Simulation summary

## MgCoIr (Imma, #74)
r²SCAN results
Co quadrupolar coupling constant CQ (absolute value): 44.5 MHz
highest Co NQR frequency: 8.66 MHz

## C7H8CuIN2O2 (P-1)
r2SCAN+rVV10 results
I quadrupolar coupling constant CQ (absolute value): 437 MHz
highest I NQR frequency: 126 MHz